First-principles data

Crystal & System & Theory & Remark & Result \\
\hline
2H-phase MoS$_{2}$ (P63/mmc) with 6.25% substitution of As for S (dopant density 2.3×10²¹ cm⁻³) & layered crystal in bulk form, neutral dopant superlattice, r2SCAN+rVV10 cell parameters of the undoped host, SOC excluded & TASK on r2SCAN+rVV10 geometries & not checked against measurements & energy of the conduction valley at K relative to the valley between Γ and K (undoped host) -0.072 eV \\
2H-phase MoS$_{2}$ (P63/mmc) with 12.5% substitution of V for Mo (dopant density 2.3×10²¹ cm⁻³) & layered crystal in bulk form, neutral dopant superlattice, r2SCAN+rVV10 cell parameters of the undoped host, SOC excluded & TASK on r2SCAN+rVV10 geometries & not checked against measurements & energy of the conduction valley at K relative to the valley between Γ and K (undoped host) -0.072 eV; change on doping in the energy of the conduction valley at K relative to the valley between Γ and K -0.055 eV \\